DFT results

Tb4OsCl4 (space group C2/c) / r2SCAN+rVV10 / principal component of the electric field gradient at the osmium site: 16.4 ×10²¹ V/m² / osmium electric field gradient (EFG) asymmetry parameter: 0.10 / Os quadrupolar coupling constant C_Q (absolute value): 341 MHz / maximum osmium nuclear quadrupole resonance (NQR) frequency: 171 MHz
Ni2Pd2Pt5 (space group C2/m, monoclinic) / r2SCAN with spin–orbit coupling / orbital magnetic moment of nickel with spins along [1 0 0.82]: 0.042 Bohr magnetons / orbital magnetic moment of palladium with spins along [1 0 0.82]: 0.009 Bohr magnetons / orbital moment μ_L of Ni for b-axis magnetisation: 0.028 Bohr magnetons / orbital moment μ_L of Pd for b-axis magnetisation: 0.003 Bohr magnetons
α-quartz GeO2 (space group P3121), F on O's site next to interstitial H / DFT (r2SCAN) / metastable (+1/+2) level relative to the valence band maximum: 2.87 eV / metastable (0/+1) level relative to the valence band maximum: 2.15 eV
Co2Pd2Pt5 (space group P-1, triclinic) / r2SCAN with spin–orbit coupling / magnetocrystalline anisotropy constant: 7.15 MJ/m³ / MAE: 2.9 meV per magnetic atom / anisotropy field: 29 T / hardness parameter κ: 4.92 / theoretical (BH)_max: 74 kJ/m³
8H-CSi, free carriers (electrons) / HSE06 with spin–orbit coupling / peak τ-scaled power factor σS²/τ at room temperature: 9.2 ×10¹⁰ W/(m K² s) / peak τ-scaled power factor σS²/τ at 600 K: 29 ×10¹⁰ W/(m K² s) / peak τ-scaled power factor σS²/τ at 900 K: 49 ×10¹⁰ W/(m K² s)
ordered GeTe0.8S0.2 (space group Imm2, orthorhombic), free carriers (electrons) / r2SCAN with spin–orbit coupling (remark: The undoped crystal's own electrons and holes change the coefficient by 10 μV/K or more up to 10¹⁹ per cm³ at 600 K and up to 10²⁰ at 900 K, and the second set's often at heavier doping and lower temperature too. Those values, of which some even have their sign reversed, hang on the gap, and on giving electrons and holes the same relaxation time. r2SCAN usually makes a gap too narrow) / S at carrier concentration 1e+18 cm⁻³ and T = 600 K: 71 μV K⁻¹
gamma′-GaSe, positive charge carriers (holes) / HSE06 with spin–orbit coupling / S at carrier concentration 1e+20 cm⁻³ and T = 900 K: 188 μV K⁻¹
AuCs2P2Rb3 (space group P63/mmc, hexagonal) / r2SCAN+rVV10 / Au quadrupolar coupling constant C_Q (absolute value): 829 MHz / maximum gold nuclear quadrupole resonance (NQR) frequency: 415 MHz
BaO8P2Pt (space group C2/m, monoclinic), temp. 300 K / DFT (r2SCAN) / lattice thermal conductivity κ_L of an individual 100 nm crystallite along the b axis: 3.6 W/m·K / intragrain lattice thermal conductivity along c for a grain size of 100 nm: 1.5 W/m·K
BaFS (space group C2/m, monoclinic), point defect O_{F}, in the growth environment that most promotes this defect / r2SCAN with HSE06 band edges (remark: further charges may be stable) / defect formation energy with E_F halfway between the VBM and CBM: 0.90 eV
Br6Li2Nb (space group R-3, rhombohedral) / r2SCAN+rVV10 shifted to the HSE06 gap / direct optical absorption onset E_onset at 10 μm⁻¹: 3.34 eV
Fd-3m ZnGa2O4(100) on Pnma CsPbBr3(010) / r2SCAN+rVV10 / W_sep: 0.95 J m⁻² / interface dipole Δ: -1.50 eV